Calculations on tetragonal FeCoNi2Pt4 in #139 with EAM (force field) yield a bulk modulus of 218 GPa. Calculations on trigonal KNaPH in #156 with DFT (r2SCAN) yield a bulk modulus of 19 GPa. With MACE-MPA-0 (machine-learned potential), we obtain for RhCuAg7 in Imm2 a bulk modulus of 97 GPa. With SevenNet-0 (machine-learned potential), we obtain for orthorhombic In2Al3P2As3 in #44 a bulk modulus of 63 GPa. With PET-OMat-S (machine-learned potential), we obtain for tetragonal Ir2PtAl2Co in #139 a bulk modulus of 209 GPa. With EAM (force field), we obtain for rhombohedral Ag3Cu in #166 a bulk modulus of 115 GPa. With DFT-PBEsol, we obtain for tetragonal MgTiTa in #129 a bulk modulus of 82 GPa. Calculations on tetragonal RuNi4Ga5 in #123 with DFT-PBEsol yield a bulk modulus of 184 GPa. Calculations on MgZn5SSe5 in Pm with SevenNet-l3i5+D3(BJ) (machine-learned potential) yield a bulk modulus of 65 GPa. Calculations on YAgSnPbS4 in P2/m with MACE-MPA-0 (machine-learned potential) yield a bulk modulus of 59 GPa. With PET-MAD-S 1.6 (machine-learned potential), we obtain for tetragonal YRhBi2 in #129 a bulk modulus of 65 GPa. With DFT-PBEsol, we obtain for tetragonal Ca4Sb2N in #139 a bulk modulus of 51 GPa.